- OH-terminated amorphous SiO2 (4.1 OH nm⁻²), reaction O-[C5H13O2Si]* + HfCl4 → O-HfCl3* + [C5H13O2Si]Cl at a full inhibitor layer of trimethoxy(propyl)silane (bound by Si(nPr)(OMe)3 + H* → SiC5H13O2* + CH4O; 2.8 per nm²), less one molecule per cell,, 1.45 nm² periodic slab, gas held at 10 Pa: transition-state theory on optB88-vdW//r²SCAN+rVV10 (remark: not checked against measurements; an unconfirmed saddle; one patch of a glass that a learned potential made; the separated products may be too high; the slab has a lower form; with estimated vibrations) log₁₀ of the net reaction rate per surface site (s⁻¹) at 150 °C, side reactions ignored -13.1, log₁₀ of the net reaction rate per surface site (s⁻¹) at 250 °C, side reactions ignored -8.7, log₁₀ of the net reaction rate per surface site (s⁻¹) at 350 °C, side reactions ignored -7.3
- substitutional nitrogen impurity (N_O) in an amorphous oxide of Ga and Zn in the atomic ratio 1:1, O site, originally CN = 3 with r(O–Ga) = 1.83, 1.84 Å and r(O–Zn) = 1.98 Å: r2SCAN (remark: a learned potential made the glass; not checked against measurements, and a related check on crystals missed; one site in one model) (+/-) charge transition level above the VBM 0.16 eV
- bare (-111) surface of monoclinic ZrO2, surface Zr atom (bonded to H and 6 O; 0.8 Å below the adsorbate-free surface's top heavy atom) beside reacted SiH4 (split into SiH3 (on O) and H (on Zr)), surface coverage 0.75 nm⁻²: PBEsol ΔSCF on r²SCAN+rVV10 geometries (remark: its lab check passed, but had no case like this; its calibration, in a metal, may not carry over; other products may be lower; less sure for a transition metal in a compound) Zr 3d5/2 XPS binding energy referred to the vacuum level of the surface before adsorption and calibrated to a single measured peak 185.92 eV
- gaseous NbO2, name: niobium dioxide: r²SCAN-D4//ωB97X-D3(BJ) adiabatic ionization energy 7.89 eV
- amorphous indium gallium zinc oxide with an atomic ratio of In:Ga:Zn = 1:3:2, Ga atom (neighbours O at 1.78, 1.80 and 1.86 Å; nearest metal Ga at 2.97 Å; 1.76 Å from the defect) at an O vacancy (charge +1; the missing O was bonded to 1 In and 3 Ga; nearest metals Ga at 1.6 Å, Ga at 1.8 Å, Ga at 2.3 Å, In at 2.4 Å and Ga at 3.2 Å): LAK on r²SCAN geometries (remark: a learned potential made the glass; this form is never the stable one in HSE06) s-orbital spin population in the atom's PAW sphere 0.031 electrons, p spin population ρ_p inside the atom's PAW sphere 0.064 electrons, d-projected spin population within the atomic PAW sphere 0.018 electrons
- zinc oxide, Zn-site Mn, total magnetization (μB): 4 for q = +1, 5 for q = 0: r²SCAN + one-dimensional multiphonon theory with HSE06 coupling (remark: from an extrapolated curve; such values missed their lab check badly, and real capture can be far faster) direct nonradiative multiphonon hole capture cross section at T = 300 K, initial charge state 0 1e-14 cm²
- glassy Ga2O3, Ga atom (bonded to 5 O; 3.71 Å from the defect) at interstitial H (charge -1; as H on metal; nearest metals Ga at 1.5 Å, Ga at 3.0 Å, Ga at 3.1 Å, Ga at 3.1 Å and Ga at 3.2 Å): r2SCAN (remark: such values missed their lab check; a learned potential made the glass; usually not the lowest form at this charge) C_Q(⁷¹Ga) 13.9 MHz, EFG tensor asymmetry 0.14
- amorphous Si3N4 with 4.3 F and 4.3 NH per nm², band of the Si-F stretch of F bonded to Si (the lower in wavenumber of 2 such; 4 modes per cell), lateral cell size 1.2 nm²: rev-vdW-DF2 (remark: one small patch, and a learned potential made the glass) ⟨d⟩ of the stretching bonds 1.614 Å
- *SiH2Cl2 → *SiHCl2 + *H on the Si/Ti-terminated Ti5Si3(0001) facet: rev-vdW-DF2 (remark: the saddle has no imaginary mode on a rigid slab; the program warned about an electronic state; it probably has a faster way to split) stretched Si-H bond length in the TS geometry (bond breaking) 2.19 Å, net adsorbate charge at the transition state from Bader analysis -1.32 e, ΔE_ZPE‡ for the forward reaction -0.06 eV
- otherwise H-covered Si(001)-2×1 at ε∥ = −1.5%, reaction Cl* + H* → HCl(g) (recombinative desorption; both atoms leave one Si atom) with both atoms from the first of two neighbouring top atoms that aren't dimerised (SiH-Cl and SiH-H), 2.29 nm² slab cell: transition-state theory on rev-vdW-DF2//r²SCAN+rVV10 (remark: r2SCAN+rVV10 missed its lab check on barriers) lg(k/s⁻¹) at 400 °C -3.4, lg(k/s⁻¹) at 600 °C 0.6, lg(k/s⁻¹) at 800 °C 3.1, lg(k/s⁻¹) at 1000 °C 4.8
- aluminum nitride: HSE06 minimum principal value of the onsite force-constant tensor Φ_ii of the aluminum atom 20.6 eV/Å², middle eigenvalue of the on-site force-constant matrix of Al 22.8 eV/Å², Al self-force constant along the stiffest principal axis 22.8 eV/Å²
- W_i in amorphous Ni50Ta50, initially placed in the largest voids and relaxed, averaged over sites: r2SCAN (remark: a learned potential made the glass) net Bader charge on W at the saddle point of the lowest-barrier jump -0.27 e, V_Bader(W) at the lowest-barrier saddle point 17.9 Å³, magnetic moment of W at the saddle point of the lowest-barrier hop 0.0 Bohr magnetons, d_NN(W) at the saddle point of the lowest-barrier hop 2.44 Å
- dissociative electron attachment to gas-phase ZrH3(SH) yielding H⁻ and ZrH2(SH): r²SCAN-D4//ωB97X-D3(BJ) (remark: not checked against measurements) minimum energy thermochemically required for the reaction at 0 K 2.28 eV
- surface reaction CH3CH(ads) + O(ads) → CH3C(ads) + OH(ads) on Mo(321): harmonic transition-state theory on r²SCAN+rVV10//rev-vdW-DF2 (remark: the same calculation in rev-vdW-DF2 missed its lab check on barriers) base-10 logarithm of the per-site forward rate constant in s⁻¹ at 200 °C and unit coverages 2.3, base-10 logarithm of the per-site forward rate constant in s⁻¹ at 300 °C and unit coverages 4.1, base-10 logarithm of the per-site forward rate constant in s⁻¹ at 400 °C and unit coverages 5.4, log10(k_rev/s⁻¹) at 300 °C, per site at unit coverages 4.1
- adsorbate-free Ge(001)-(2×1), reaction Si2H6(g) → Si2H5* + H* (dissociative adsorption) at the two atoms of one dimer (bare Ge and bare Ge), 2.56 nm² slab cell: r²SCAN+rVV10 formed Si-Ge bond length in the final state (FS) 2.38 Å, formed H-Ge bond length in the final state (FS) 1.54 Å
- stepped Cu(100) with a single Cu adatom and a close-packed step having Ni at every second edge position: transition-state theory on PBEsol with r²SCAN+rVV10's prefactor (remark: the same calculation in r2SCAN+rVV10 missed its lab check on barriers; the added element's arrangement is assumed) single-path rate of terrace migration by hopping at 25 °C 77 s⁻¹, single-path rate of terrace migration by hopping at 100 °C 11000 s⁻¹, single-path rate of terrace migration by hopping at 250 °C 3e+06 s⁻¹, single-path rate of terrace migration by hopping at 400 °C 6.9e+07 s⁻¹
- romarchite (tin monoxide), Sn-site Sr, Δμ_i = 0 for all elements, relative to the elemental phases: r²SCAN+rVV10 with HSE06 band edges (remark: an unsure finite-size correction; not checked against measurements) defect formation energy at mid-gap -3.13 eV, ground-state defect charge for E_F − E_V = E_g/2 0.00 e
- copper atom replacing tellurium in a free-standing 2H-MoTe2 monolayer: HSE06 (remark: such sites, shapes and spins missed their lab check) total spin magnetization for charge state +1 0.0 Bohr magnetons, shortest Cu–Mo bond length, charge state +1 2.65 Å, Bader (QTAIM) charge of the Cu atom, q = +1 -0.02 e, total spin magnetization for charge state 0 1 Bohr magnetons, shortest Cu–Mo bond length, charge state 0 2.62 Å, Bader (QTAIM) charge of the Cu atom, q = 0 -0.04 e
- Zr2Al2O7 with an amorphous structure, reaction Al-O + NH3 → Al-NH2 + H-O of one molecule with one Al-O bond, one site selected for a low-lying product, d(Al–O) = 1.79 Å, attacked Al with 4 O neighbors, leaving O with 2 Al and 1 Zr, ∠ at O = 112° and 135° from this bond: transition-state theory on r²SCAN+rVV10 (remark: not checked against measurements; a learned potential made the glass; other bonds change too; may be several orders of magnitude too high; the search is unsure in glasses with a metal; includes the molecule's move from another atom, where it may react more easily; rough, as the saddle's unstable mode wasn't resolved; the attacked bond doesn't fully break; no tunnelling or back reaction) log10(k/s⁻¹) at 25 °C, with the molecule already next to the bond -1.7
- bixbyite indium oxide, In-site Sb, 8a site, 6-fold coordinated by O, average neighbour distance 2.18 Å, with elemental reservoirs: rev-vdW-DF2 with HSE06 band edges (remark: not checked against measurements) defect formation energy at mid-gap -1.38 eV, ground-state defect charge for E_F − E_V = E_g/2 2 e
- amorphous indium gallium zinc oxide with an atomic ratio of In:Ga:Zn = 4:1:1, O atom (bonded to 4 In; 2.99 Å from the defect) at an O vacancy holding one H (charge -1; as H on metal; the missing O was bonded to 2 In and 1 Ga; nearest metals In at 1.7 Å, In at 1.8 Å, In at 2.1 Å, In at 3.0 Å and In at 3.6 Å): HSE06 on r²SCAN geometries (remark: such values missed their lab check; a learned potential made the glass; it may ionize in a larger cell; metals trap two of the electrons, and in HSE06 such forms are almost never as stable as charge +1) C_Q (e²qQ/h) of ¹⁷O 2.19 MHz
- zinc blende GaN with Be on 6.25% of the cation sites and compensating vacancies on 2.08% of the N sites, stress-free, one quasi-random Ga45Be3N47 cell: PBEsol (remark: not checked against measurements) lattice parameter a 4.479 Å
- a free-standing (001) film of 6 cation layers cut from polar orthorhombic (Pca21) HfO2, polar axis c, 1×2 cell, with 2 × (OH⁻ added on the positive face and H⁺ added on the negative face), doped with 1 Ba for Hf and 1 O vacancy per 52 Å² cell, dopants in the outermost cation layer at the polarization's negative face: one-shot HSE06 on r²SCAN+rVV10 orbitals and geometries (remark: the same calculation in r2SCAN+rVV10 missed its lab check; the doped film is only metastable with the dopants in the middle; includes a lasting rearrangement of the host with the dopants in the middle) segregation energy from the film's middle (negative if favorable) -2.725 eV per Ba
- the gas-phase dissociation Te(NHMe)2 → Te(NHMe) + NHMe: CCSD(T)//ωB97X-D3(BJ) (remark: not checked against measurements) bond dissociation energy at 0 K 2.10 eV
- dissociative (e,2e) ionization of gas-phase CoH(CO) to CO⁺ and neutral CoH: r²SCAN-D4//ωB97X-D3(BJ) (remark: not checked against measurements; the double hybrid and the other functionals disagree) minimum energy thermochemically required for the reaction at 0 K 15.78 eV
- nickel disilicide (223), fluorite structure, unreconstructed, terrace ending in a whole Si-Ni-Si layer, vicinal to (111), lowest-energy edge termination in PBEsol at midway chemical potentials, whose least coordinated atom is Si with 5 neighbours, stoichiometric: PBEsol (remark: not checked against measurements) surface energy σ 1.40 J/m^2
- Si–N scission reaction between F⁻ and a water-solvated silicon nitride cluster (Si(NH2)3-NHSiH3), microsolvated by 3 extra waters, 1 mol/L etchant, associative route: ωB97M-V/SMD//B3LYP-D4 (remark: this method missed its lab check; the change with temperature is unreliable; ωB97M-V's Si-N barriers are far below those from measured etch rates) ΔG‡ at 80 °C (maximum rise in G from the reactants or any prior minimum) 97.0 kJ/mol, log10(k_Eyring/s⁻¹) per bond at 80 °C with 1 mol/L etchant -1.5
- OH-terminated amorphous InGaZnO4 (6.9 OH nm⁻²), reaction [C6H6N]* + HfCl4 → Cl* + [C6H6N]HfCl3 at a full inhibitor layer of aniline (bound by aniline + OH* → C6H6N* + H2O; 4.3 per nm²), 1.16 nm² periodic slab, gas held at 10 Pa: transition-state theory on rev-vdW-DF2//r²SCAN+rVV10 (remark: not checked against measurements; one patch of a glass that a learned potential made; the slab has a lower form; with estimated vibrations) log₁₀ of the net reaction rate per surface site (s⁻¹) at 150 °C, side reactions ignored -10.9, log₁₀ of the net reaction rate per surface site (s⁻¹) at 250 °C, side reactions ignored -9.0, log₁₀ of the net reaction rate per surface site (s⁻¹) at 350 °C, side reactions ignored -7.7
- electron attachment to an isolated Co(CO)(NO)(PF3) molecule with dissociation into neutral Co(CO)(PF3) and the NO⁻ anion: r²SCAN-D4//ωB97X-D3(BJ) (remark: not checked against measurements; the double hybrid and the other functionals disagree) minimum energy thermochemically required for the reaction at 0 K 2.37 eV
- Ti2AlN (P63/mmc): PBEsol (remark: not checked against measurements) spin-summed Fermi surface area 21.6 Å⁻², ⟨v_F⟩ 4.10 ×10⁵ m/s, Fermi-level DOS per atom 0.473 states/(eV atom)
- the reaction H2* → 2 H* on Ni/Si-terminated NiSi(111): harmonic transition-state theory on r²SCAN+rVV10//rev-vdW-DF2 (remark: the same calculation in rev-vdW-DF2 missed its lab check on barriers) log10 k_f(200 °C) in s⁻¹ 8.8, log10 k_f(300 °C) in s⁻¹ 8.9, log10 k_f(400 °C) in s⁻¹ 8.9, log10(k_rev/s⁻¹) at 300 °C, per site at unit coverages 0.4, common logarithm of the reaction probability per molecule striking the surface from the gas at 300 °C -2.1
- electron-induced heterolytic cleavage GeBrI2 → GeI2⁺ + Br⁻ in the gas phase: r²SCAN-D4//ωB97X-D3(BJ) (remark: not checked against measurements) minimum energy thermochemically required for the reaction at 0 K 7.35 eV